Simulation summary

PBEsol predicts that a neutral Pd-on-Bi antisite in Ti2Pd2GaBi (I-42d) (24-atom cell, from the pure elements) has an E_form of 1.9 eV.

HSE06 predicts that the Hf2AlB6(10-10) surface (P6/mmm) (film 13.9 angstroms in thickness) (remark: doubtful: it includes the strain energy of another functional's geometry) has a γ_surf of 3.6 J/m2.